At the HSE06 level, BaZnGa$_{2}$Al (I$\bar{4}$m2, #119) (+2% axial strain along [001] at fixed cross-section) (remark: without LO-TO splitting) shows a top zone-centre optical mode of 242 1/cm.
According to r²SCAN, Pt$_{2}$AgGa$_{2}$ (P$\bar{3}$m1, #164) (remark: without LO-TO splitting) has a top zone-centre optical mode of 203 1/cm.
According to HSE06, HgBe$_{3}$S$_{3}$Se (R3m, #160) (remark: without LO-TO splitting) has a top zone-centre optical mode of 653 1/cm.
At the r²SCAN level, Cd$_{2}$Sn$_{2}$As$_{2}$BiSb (C2, #5) (+1.2% uniaxial strain parallel to [100]) (remark: without LO-TO splitting) shows a top zone-centre optical mode of 200 1/cm.
According to r²SCAN, Zr3C2 (P-3m1) (+0.75% biaxial strain in the (11-20) plane) (remark: without LO-TO splitting) has a top zone-centre optical mode of 559 1/cm.
According to GFN1-xTB (tight binding), A15 tungsten (+2.4% (110) biaxial strain, out-of-plane dimension fixed) (remark: without LO-TO splitting) has a top zone-centre optical mode of 332 1/cm.
At the PET-OMAD-S (machine-learned potential) level, In2Al3As5 (I-4m2) (remark: without LO-TO splitting) shows a top zone-centre optical mode of 364 1/cm.
At the PBEsol level, Ba$_{2}$PtAu (Amm2, #38) (pressure: 6 GPa) (remark: without LO-TO splitting) shows a top zone-centre optical mode of 129 1/cm.
According to MACE-MPA-0 (machine-learned potential), BaCrF$_{6}$ (R$\bar{3}$m, #166) (+0.5% (0001) biaxial strain) (remark: without LO-TO splitting) has a top zone-centre optical mode of 545 1/cm.
At the HSE06 level, LaLuV2O8 (I-4m2) (on the lattice of LuInV2O8) (remark: without LO-TO splitting) shows a top zone-centre optical mode of 1031 1/cm.
At the HSE06 level, ilmenite-type MnNiO$_{3}$ (remark: without LO-TO splitting) shows a top zone-centre optical mode of 698 1/cm.
According to HSE06, MgBe$_{2}$SeS$_{2}$ (Cc, #9) (-1.2% uniaxial strain parallel to [001]) (remark: without LO-TO splitting) has a top zone-centre optical mode of 565 1/cm.